Simulation summary

| Crystal | Symmetry | Case | Theory | Remark | Result |
|---|---|---|---|---|---|
| NbCo5 | Cmmm | - | r²SCAN+rVV10 | - | electronic DOS in a window of about ±0.4 eV centered on the Fermi energy 0.759 states/eV per atom; near-EF spin polarization -49.66 %; maximum atom-resolved spin moment 1.752 Bohr magnetons |
| Ta3P5 | #63 | +3% equibiaxial strain in (010) | DFT-PBEsol | doubtful: it relaxed to a cell whose proportions differ from the given one's by over 8% | electronic DOS in a window of about ±0.4 eV centered on the Fermi energy 0.438 states/eV per atom; strain energy Es 18.73 meV per atom; average in-plane stress (σxx + σyy)/2 (tensile > 0) 5.581 GPa |
| CrZrAs2 | #164 | - | DFT (LDA) | - | electronic DOS in a window of about ±0.4 eV centered on the Fermi energy 0.557 states/eV per atom; maximum atom-resolved spin moment 2.539 Bohr magnetons |
| Hf2Se2TeS | #6 | - | rev-vdW-DF2 | - | electronic DOS in a window of about ±0.4 eV centered on the Fermi energy 0.116 states/eV per atom |
| Pt6SnPb5 | #155 | -1.5% equibiaxial strain in (0001) | DFT (r2SCAN) | - | electronic DOS in a window of about ±0.4 eV centered on the Fermi energy 0.426 states/eV per atom; strain energy Es 6.476 meV per atom; average in-plane stress (σxx + σyy)/2 (tensile > 0) -3.157 GPa |
| Pt2GeSi | Pmn21 | - | hybrid DFT (HSE06) | - | electronic DOS in a window of about ±0.4 eV centered on the Fermi energy 0.200 states/eV per atom |
| AgAl | P4/nmm | - | GAM | doubtful: it relaxed to a cell whose proportions differ from the given one's by over 8% | electronic DOS in a window of about ±0.4 eV centered on the Fermi energy 0.251 states/eV per atom |
| Hf2WAu | #65 | - | hybrid DFT (HSE06) | - | electronic DOS in a window of about ±0.4 eV centered on the Fermi energy 0.617 states/eV per atom; largest normal-mode wavenumber at the simulation cell's Brillouin-zone center 169.5 cm^-1 |
| La3FeO | #221 | - | DFT (r2SCAN) | - | electronic DOS in a window of about ±0.4 eV centered on the Fermi energy 1.182 states/eV per atom; near-EF spin polarization -22.34 %; maximum atom-resolved spin moment 3.480 Bohr magnetons |
| Sc2MnFeAu8 | #139 | - | HSEsol | - | electronic DOS in a window of about ±0.4 eV centered on the Fermi energy 0.288 states/eV per atom; near-EF spin polarization 2.42 %; maximum atom-resolved spin moment 4.489 Bohr magnetons |
| MoNb5N6 | #189 | - | rev-vdW-DF2 | - | electronic DOS in a window of about ±0.4 eV centered on the Fermi energy 0.224 states/eV per atom |
| AlTaSe4 | #13 | - | DFT-PBEsol | - | electronic DOS in a window of about ±0.4 eV centered on the Fermi energy 0.262 states/eV per atom; Voigt–Reuss–Hill shear modulus 37.00 GPa; VRH Young's modulus 93.77 GPa; Poisson's ratio from the Hill-averaged bulk and shear moduli 0.267; longitudinal sound speed in the polycrystalline material 4.166 km s⁻¹; transverse sound velocity vt of the polycrystalline aggregate 2.348 km s⁻¹ |
| PtCu5 | #10 | - | DFT-PBEsol | - | electronic DOS in a window of about ±0.4 eV centered on the Fermi energy 0.334 states/eV per atom; largest normal-mode wavenumber at the simulation cell's Brillouin-zone center 258.6 cm^-1 |
| Lu3ScB8 | #191 | - | DFT (r2SCAN) | - | electronic DOS in a window of about ±0.4 eV centered on the Fermi energy 0.262 states/eV per atom; enthalpy of mixing ΔH_mix from the P6/mmm end members ScB2 and LuB2 5.705 meV per atom |
| Ti8ZnPt3 | C2/m | - | SOGGA | - | electronic DOS in a window of about ±0.4 eV centered on the Fermi energy 0.757 states/eV per atom; enthalpy of mixing ΔH_mix from the I4/mmm end members Ti2Pt and Ti2Zn 0.968 meV per atom |
| Hf4AsPTe4 | #12 | - | DFT (r2SCAN) | - | electronic DOS in a window of about ±0.4 eV centered on the Fermi energy 0.308 states/eV per atom |
| AgAu4Sn | F-43m | - | DFT-PBEsol | - | electronic DOS in a window of about ±0.4 eV centered on the Fermi energy 0.468 states/eV per atom; largest normal-mode wavenumber at the simulation cell's Brillouin-zone center 227.1 cm^-1 |
| rock-salt InP | - | - | WC | doubtful | electronic DOS in a window of about ±0.4 eV centered on the Fermi energy 0.508 states/eV per atom |
| TaAu | #65 | - | vdW-DF-cx | - | electronic DOS in a window of about ±0.4 eV centered on the Fermi energy 0.759 states/eV per atom |
| Zr2TaRu6Al3 | Cmmm | on the lattice of Zr2TaRu6In3 | DFT-PBEsol | - | electronic DOS in a window of about ±0.4 eV centered on the Fermi energy 0.526 states/eV per atom |
| TaNbPd10 | #12 | - | hybrid DFT (HSE06) | - | electronic DOS in a window of about ±0.4 eV centered on the Fermi energy 0.369 states/eV per atom |
| Sc3CoNi2 | #123 | - | rev-vdW-DF2 | - | electronic DOS in a window of about ±0.4 eV centered on the Fermi energy 0.668 states/eV per atom; near-EF spin polarization 1.56 %; maximum atom-resolved spin moment 0.376 Bohr magnetons |
| V2MnRu3 | #123 | - | DFT-PBEsol | not the ground state | electronic DOS in a window of about ±0.4 eV centered on the Fermi energy 0.952 states/eV per atom; near-EF spin polarization 23.90 %; maximum atom-resolved spin moment 3.404 Bohr magnetons |
| ZrScPd4Zn6 | I4mm | - | AM05 | - | electronic DOS in a window of about ±0.4 eV centered on the Fermi energy 0.552 states/eV per atom |